Calculated properties

When an isolated neutral Zr–Ru atom pair (lowest-energy state found, with respect to the isolated atoms) is calculated with scalar-relativistic ωB97M-V (remark: not checked against measurements), the E<sub>int</sub> at R = 1.3 Å is 33.46 eV, the E<sub>int</sub> at R = 1.4 Å is 16.94 eV, the E<sub>int</sub> at R = 1.5 Å is 6.907 eV, the E<sub>int</sub> at R = 1.6 Å is 1.016 eV, the E<sub>int</sub> at R = 1.8 Å is -3.928 eV and the E<sub>int</sub> at R = 2 Å is -4.609 eV. We ran scalar-relativistic PBE0 on an isolated pair of neutral Al atoms (lowest electronic state found, relative to the separate atoms) (remark: not checked against measurements) and found that its E<sub>int</sub> at R = 0.8 Å is 105.6 eV, its E<sub>int</sub> at R = 0.9 Å is 68.74 eV, its E<sub>int</sub> at R = 1 Å is 46.97 eV, its E<sub>int</sub> at R = 1.1 Å is 33.34 eV, its E<sub>int</sub> at R = 1.2 Å is 24.25 eV and its E<sub>int</sub> at R = 1.3 Å is 17.70 eV. We ran scalar-relativistic CCSD(T) on an isolated neutral N–Pb atom pair (lowest-energy state found, with respect to the isolated atoms) (remark: not checked against measurements) and found that its E<sub>int</sub> at R = 0.7 Å is 303.5 eV. We ran scalar-relativistic Hartree-Fock on an isolated neutral Se–Cd atom pair (lowest-energy state found, with respect to the isolated atoms) (remark: not checked against measurements) and found that its E<sub>int</sub> at R = 0.7 Å is 795.3 eV, its E<sub>int</sub> at R = 0.8 Å is 492.6 eV, its E<sub>int</sub> at R = 0.9 Å is 302.1 eV, its E<sub>int</sub> at R = 1 Å is 185.4 eV, its E<sub>int</sub> at R = 1.1 Å is 115.9 eV and its E<sub>int</sub> at R = 1.2 Å is 74.02 eV. We ran scalar-relativistic r2SCAN on an isolated neutral B–Rb atom pair (lowest-energy state found, with respect to the isolated atoms) (remark: not checked against measurements) and found that its E<sub>int</sub> at R = 0.4 Å is 810.1 eV, its E<sub>int</sub> at R = 0.45 Å is 589.2 eV, its E<sub>int</sub> at R = 0.5 Å is 438.9 eV, its E<sub>int</sub> at R = 0.6 Å is 260.5 eV, its E<sub>int</sub> at R = 0.7 Å is 165.2 eV and its E<sub>int</sub> at R = 0.8 Å is 107.4 eV. When an isolated pair of neutral K and Sc atoms (lowest electronic state found, relative to the separate atoms) is calculated with scalar-relativistic ωB97M-V (remark: not checked against measurements), the E<sub>int</sub> at R = 0.2 Å is 7759.1 eV, the E<sub>int</sub> at R = 0.25 Å is 4985.8 eV, the E<sub>int</sub> at R = 0.3 Å is 3291.5 eV, the E<sub>int</sub> at R = 0.35 Å is 2256.5 eV, the E<sub>int</sub> at R = 0.4 Å is 1605.0 eV and the E<sub>int</sub> at R = 0.45 Å is 1172.1 eV. When an isolated neutral Si–Rh atom pair (lowest-energy state found, with respect to the isolated atoms) is calculated with scalar-relativistic r2SCAN (remark: not checked against measurements), the E<sub>int</sub> at R = 1.8 Å is -3.255 eV and the E<sub>int</sub> at R = 2 Å is -4.134 eV. We ran scalar-relativistic MP2 on an isolated neutral Se–Bi atom pair (lowest-energy state found, with respect to the isolated atoms) (remark: not checked against measurements) and found that its E<sub>int</sub> at R = 0.8 Å is 648.0 eV, its E<sub>int</sub> at R = 0.9 Å is 398.8 eV and its E<sub>int</sub> at R = 1 Å is 249.5 eV. When an isolated neutral Na–Hf atom pair (lowest-energy state found, with respect to the isolated atoms) is calculated with scalar-relativistic CCSD(T) (remark: not checked against measurements), the E<sub>int</sub> at R = 0.25 Å is 7562.1 eV, the E<sub>int</sub> at R = 0.3 Å is 4842.0 eV, the E<sub>int</sub> at R = 0.35 Å is 3203.3 eV, the E<sub>int</sub> at R = 0.4 Å is 2208.9 eV, the E<sub>int</sub> at R = 0.45 Å is 1574.4 eV and the E<sub>int</sub> at R = 0.5 Å is 1145.1 eV. We ran scalar-relativistic LDA on an isolated neutral P–Zn atom pair (lowest-energy state found, with respect to the isolated atoms) (remark: not checked against measurements) and found that its E<sub>int</sub> at R = 0.2 Å is 8546.9 eV, its E<sub>int</sub> at R = 0.25 Å is 5345.5 eV, its E<sub>int</sub> at R = 0.3 Å is 3485.4 eV, its E<sub>int</sub> at R = 0.35 Å is 2341.2 eV, its E<sub>int</sub> at R = 0.4 Å is 1626.7 eV and its E<sub>int</sub> at R = 0.45 Å is 1171.3 eV. When an isolated pair of neutral Tc and Bi atoms (lowest electronic state found, relative to the separate atoms) is calculated with scalar-relativistic CCSD(T) (remark: not checked against measurements; lacks spin-orbit coupling, which matters here), the E<sub>int</sub> at R = 2.2 Å is -0.389 eV and the E<sub>int</sub> at R = 2.4 Å is -1.306 eV. We ran scalar-relativistic MP2 on an isolated neutral Zn–Sn atom pair (lowest-energy state found, with respect to the isolated atoms) (remark: not checked against measurements) and found that its E<sub>int</sub> at R = 2.4 Å is -0.330 eV.